compound  case  functional  remark  result
(2×1)-reconstructed Si(100) with OH/H-capped dimers (one of each per dimer), every OH on the same side of the row  etch step (*Si)2(*SiH)Si(OH) + HF(g) → (*Si)(*SiH)SiF(OH) + *SiH (HF breaking the Si-Si back bond), lateral cell area of 1.18 nm²  transition-state theory on r2SCAN+rVV10  this method missed its lab check on barriers  log10 of the rate of crossing the barrier in s⁻¹ (from the gas at 1 Torr, per free site, 250 °C) -6.7; log10 of the rate of crossing the barrier in s⁻¹ (from the gas at 1 Torr, per free site, 600 °C) -2.7; log10 of the rate constant of crossing the barrier in s⁻¹ (from the adsorbed state, 25 °C) -15.4; log10 of the rate constant of crossing the barrier in s⁻¹ (from the adsorbed state, 250 °C) -3.1; log10 of the rate constant of crossing the barrier in s⁻¹ (from the adsorbed state, 600 °C) 3.4
(0001) face of beta-Si3N4 carrying 6.0 OH and 6.0 NH groups per square nanometer  etch step (*N)SiF3 + H2O(g) → *NH + SiF3(OH)(g) (H2O breaking the last Si-N back bond; once the site has reacted with 2 HF), periodic slab with a lateral area of 1.50 nm²  transition-state theory on HSE06-D3(BJ)//r2SCAN+rVV10 with a ωB97M-V cluster correction  r2SCAN+rVV10 missed its lab check on barriers; the surface is metastable, as it has a lower form  log10 of the rate of crossing the barrier in s⁻¹ (from the gas at 1 Torr, per free site, 25 °C) -16.3; log10 of the rate of crossing the barrier in s⁻¹ (from the gas at 1 Torr, per free site, 250 °C) -8.7; log10 of the rate of crossing the barrier in s⁻¹ (from the gas at 1 Torr, per free site, 600 °C) -4.5; log10 of the rate constant of crossing the barrier in s⁻¹ (from the adsorbed state, 25 °C) -14.2; log10 of the rate constant of crossing the barrier in s⁻¹ (from the adsorbed state, 250 °C) -3.1; log10 of the rate constant of crossing the barrier in s⁻¹ (from the adsorbed state, 600 °C) 2.8
amorphous SiO2 with an areal OH density of 4.1 groups/nm²  reaction O-H* + SiH3(NSi2H6) → O-SiH3* + disilazane (first ligand exchange), 1.45 nm² slab cell  transition-state theory on ωB97M-V//r2SCAN+rVV10  r2SCAN+rVV10 missed its lab check on barriers; one patch of a glass that a learned potential made  log10 of the rate of crossing the barrier in s⁻¹ (from the gas at 1 Torr, per free site, 100 °C) 0.3; log10 of the rate of crossing the barrier in s⁻¹ (from the gas at 1 Torr, per free site, 200 °C) 0.1; log10 of the rate of crossing the barrier in s⁻¹ (from the gas at 1 Torr, per free site, 300 °C) -0.1; log10 of the rate of crossing the barrier in s⁻¹ (from the gas at 1 Torr, per free site, 400 °C) -0.1; log10 of the rate constant of crossing the barrier in s⁻¹ (from the adsorbed state, 100 °C) 3.3; log10 of the rate constant of crossing the barrier in s⁻¹ (from the adsorbed state, 200 °C) 4.9
Si0.5Ge0.5(100) 2×1 with a single H bonded to each dimer atom  etch step (*Ge)(*GeH)(*Si)SiF + HF(g) → (*Ge)(*Si)SiF2 + *GeH2 (HF breaking the Si-Ge dimer bond), site with one Si atom initially bonded to one F (1.61 Å), one Si (2.36 Å) and two Ge (2.39, 2.45 Å), 1.22 nm² surface cell  transition-state theory on rev-vdW-DF2//r2SCAN+rVV10  r2SCAN+rVV10 missed its lab check on barriers; one random arrangement of the alloy  log10 of the rate of crossing the barrier in s⁻¹ (from the gas at 1 Torr, per free site, 25 °C) -12.6; log10 of the rate of crossing the barrier in s⁻¹ (from the gas at 1 Torr, per free site, 250 °C) -5.8; log10 of the rate of crossing the barrier in s⁻¹ (from the gas at 1 Torr, per free site, 600 °C) -2.1; log10 of the rate constant of crossing the barrier in s⁻¹ (from the adsorbed state, 25 °C) -8.1; log10 of the rate constant of crossing the barrier in s⁻¹ (from the adsorbed state, 250 °C) 0.7; log10 of the rate constant of crossing the barrier in s⁻¹ (from the adsorbed state, 600 °C) 5.4
otherwise H-covered Si0.75Ge0.25(001)-2×1, strained to the lattice of Si (−1.0%)  reaction Ge2H6(g) → GeH3* + GeH3* (dissociative adsorption; GeH3 goes to the Ge atom and GeH3 to the Si atom) at the two atoms of one dimer (bare Si and bare Ge), 2.36 nm² cell  transition-state theory on rev-vdW-DF2//r2SCAN+rVV10  r2SCAN+rVV10 missed its lab check on barriers; one random arrangement of the alloy  log10 of the rate of crossing the barrier in s⁻¹ (from the gas at 1 Torr, per free site, 400 °C) -0.3; log10 of the rate of crossing the barrier in s⁻¹ (from the gas at 1 Torr, per free site, 600 °C) 0.2; log10 of the rate of crossing the barrier in s⁻¹ (from the gas at 1 Torr, per free site, 800 °C) 0.6; log10 of the rate of crossing the barrier in s⁻¹ (from the gas at 1 Torr, per free site, 1000 °C) 0.9; log10 of the rate constant of crossing the barrier in s⁻¹ (from the adsorbed state, 400 °C) 7.1; log10 of the rate constant of crossing the barrier in s⁻¹ (from the adsorbed state, 600 °C) 8.4
clean rutile TiO2(110) surface  etch step CH2F2(g) → CH2F (on 1 O and 1 Ti) + F (on 1 Ti) (CH2F2 breaking its C-F bond), lateral cell area of 1.15 nm²  transition-state theory on rev-vdW-DF2//r2SCAN+rVV10  not checked against measurements; sensitive to the slab's thickness  log10 of the rate of crossing the barrier in s⁻¹ (from the gas at 1 Torr, per free site, 25 °C) -13.2; log10 of the rate of crossing the barrier in s⁻¹ (from the gas at 1 Torr, per free site, 250 °C) -7.0; log10 of the rate of crossing the barrier in s⁻¹ (from the gas at 1 Torr, per free site, 600 °C) -3.4; log10 of the rate constant of crossing the barrier in s⁻¹ (from the adsorbed state, 25 °C) -10.8; log10 of the rate constant of crossing the barrier in s⁻¹ (from the adsorbed state, 250 °C) -0.7; log10 of the rate constant of crossing the barrier in s⁻¹ (from the adsorbed state, 600 °C) 4.8
β-ZrF4(100) plus one ZrF4 formula unit  ligand transfer F* + SiHCl(CH3)2 → Cl* + SiHF(CH3)2, which hands Cl to the added Zr atom (originally bonded to 6 F), lateral cell area of 1.54 nm²  transition-state theory on r2SCAN+rVV10  this method missed its lab check on barriers; a lower path may exist  log10 of the rate of crossing the barrier in s⁻¹ (from the gas at 1 Torr, per free site, 150 °C) -0.9; log10 of the rate of crossing the barrier in s⁻¹ (from the gas at 1 Torr, per free site, 250 °C) -0.8; log10 of the rate of crossing the barrier in s⁻¹ (from the gas at 1 Torr, per free site, 350 °C) -0.7; log10 of the rate constant of crossing the barrier in s⁻¹ (from the adsorbed state, 150 °C) 4.0; log10 of the rate constant of crossing the barrier in s⁻¹ (from the adsorbed state, 250 °C) 5.5; log10 of the rate constant of crossing the barrier in s⁻¹ (from the adsorbed state, 350 °C) 6.5
monolayer WS2  etch step Cl2(g) → Cl (held as an anion, near the surface but with no covalent bond to it) + Cl (on 1 S) (Cl2 breaking its Cl-Cl bond), lateral cell area of 1.39 nm²  transition-state theory on rev-vdW-DF2//r2SCAN+rVV10  not checked against measurements  log10 of the rate of crossing the barrier in s⁻¹ (from the gas at 1 Torr, per free site, 25 °C) -16.5; log10 of the rate of crossing the barrier in s⁻¹ (from the gas at 1 Torr, per free site, 250 °C) -8.3; log10 of the rate of crossing the barrier in s⁻¹ (from the gas at 1 Torr, per free site, 600 °C) -3.8; log10 of the rate constant of crossing the barrier in s⁻¹ (from the adsorbed state, 25 °C) -10.6; log10 of the rate constant of crossing the barrier in s⁻¹ (from the adsorbed state, 250 °C) -0.8; log10 of the rate constant of crossing the barrier in s⁻¹ (from the adsorbed state, 600 °C) 4.4